Compound  Space group  Functional  Remark  Formation energy [eV per atom]
Pb3Nb2O8  R-3m  DFT-PBEsol  -  -2.0
trigonal SrPb2Te3  P-3m1  LAK  doubtful: it includes the strain energy of another functional's geometry  -0.9
monoclinic PtCu4Ag  C2/m  DFT-r2SCAN  -  0.0
monoclinic Sn6SSe5  C2/m  DFT-r2SCAN  -  -0.4
MgAgCl3  P-31m  DFT-r2SCAN  -  -1.5
tetragonal ZrTi2Si2  P4/mbm  DFT-PBEsol  -  -0.8
Ca5Au2  C2/c  DFT-HSE06  doubtful: it includes the strain energy of another functional's geometry  -0.5
tetragonal TiCo2Al3  P4/mmm  MACE-MPA-0 (machine-learned potential)  -  -0.5
monoclinic HfZrTiSe6  Cm  rev-vdW-DF2  -  -1.3
orthorhombic LaCuO3  Ama2  DFT-r2SCAN  -  -2.2
CoNi3B4  Pm  optPBE-vdW  -  -0.2
trigonal TaCrGaC  P-3m1  PET-OMat-S (machine-learned potential)  -  -0.3
TaMo7  R-3m  DFT-r2SCAN  -  -0.1
orthorhombic ZrPtGe  Pnma  r2SCAN-L  doubtful: it includes the strain energy of another functional's geometry  -1.0
rhombohedral TlInZrBr6  R3  rev-vdW-DF2  -  -1.4
tetragonal TiRhPtAu  I-4m2  DFT-PBEsol  -  -0.6
tetragonal Zn2GeO4  I-42d  DFT-PBEsol  -  -1.6
monoclinic Hg2Ge2PAs3  C2  DFT-HSE06  doubtful: it includes the strain energy of another functional's geometry  0.0
rhombohedral FeCo3Ni4  R3m  DFT-PBEsol  -  0.0
tetragonal Zn4SiGeSe8  I-4  PET-OMAD-S (machine-learned potential)  -  -0.4
HfZr2N  Immm  r2SCAN+SOC  -  -1.0
monoclinic Fr2SbAs2  C2/m  DFT-HSE06  -  -0.4
cubic InSnBi  F-43m  SG4  doubtful: it includes the strain energy of another functional's geometry  0.1
Ba5Se2S2Te  Cm  DFT-PBEsol  -  -2.0